Computed values

Compound	Space group	System	Functional	Remark	Result	lab value
InGaAs2	P-4m2	on the lattice of InGaSb2	revTPSS	-	calculated energy gap 0.0 eV	Ga0.5In0.5As (alloy): band gap = 0.8 eV (polycrystal, 100 K, direct, n = 5e16 to 2.5e18 cm-3, photoconductivity)
Y₃TaO₇	Cmcm	-	PBE	-	lattice parameter a 7.454 angstrom; length of lattice vector b 10.55 angstrom; c 7.511 angstrom; crystal density 6.295 g/cm3; mean nearest-neighbor separation 2.104 angstrom; minimum distance from Y to its nearest neighbors 2.202 angstrom	-
CrI₃	-	free-standing 2D crystal	PW91	-	ionization potential 5.9 eV	-
GeBi₃GaSe₇	P3m1	-	r²SCAN+rVV10	-	cell volume per atom 26 Å3/atom	-
ordered TaW₀.₅Mo₀.₅P₂	Pmm2	+0.5% uniaxial deformation along [100]	r2SCAN	-	D(E) averaged from about 0.2 eV below to about 0.2 eV above EF 0.431 states/eV per atom; strain energy per atom 0.282 meV atom⁻¹; σ (uniaxial, tension positive) 1.213 GPa	-
TaS	P6̄m2	-	r2SCAN	-	crystal density 11.50 g/cm3; mean nearest-neighbor separation 2.514 angstrom; lattice parameter a 3.269 angstrom; c 3.322 angstrom; mean bond length between the Ta site and its 6 nearest neighbours 2.514 angstrom	TaS (phase not stated): density = 9.2 g/cm³
ordered MnSe₀.₅Te₀.₅	P3m1	at the lattice parameters of Zn₂SeTe	PBE	-	mean nearest-neighbor separation 2.533 angstrom; mean bond length between the Mn site and its 4 nearest neighbours 2.588 angstrom	-
ordered Ba₀.₅Ca₀.₅ZrO₃	I4̄2m	-	PBEsol	-	ΔEf -3.4 eV/atom	-
ordered Ba₀.₅Ca₀.₅ReH₉	P3̄m1	-	HSE06	-	calculated energy gap 4.7 eV	-
BaFe₂P₂I₂	Immm	AFM, alternating (001) planes	PBE	-	magnetic moment per atom 0.0 μ_B/atom	-
rock salt YN	-	-	PET-OMAD-S (machine-learned potential)	-	Hill shear modulus 121.4 GPa; isotropic Young's modulus in the Voigt–Reuss–Hill (VRH) scheme 289.5 GPa; C11 329.2 GPa; C12 70.58 GPa; C44 116.4 GPa	-
AgCuS	Cmcm	-3.6% (010) biaxial strain	r2SCAN	without LO-TO splitting	highest-frequency Γ mode without LO–TO splitting 304 cm^-1	-